single Mo atom adsorbed on the Ir(111) surface at a biaxial tensile strain of 3% by r2SCAN+rVV10 (remark: the program warned about an electronic state) -> distance to the nearest Ir atom (at the easiest hop's saddle) 2.27 Å, height above the clean surface's outermost atom (at the easiest hop's saddle) 1.59 Å, Bader charge (at the easiest hop's saddle) 0.82 e, magnitude of its Hirshfeld spin moment (at the easiest hop's saddle) 0.00 μB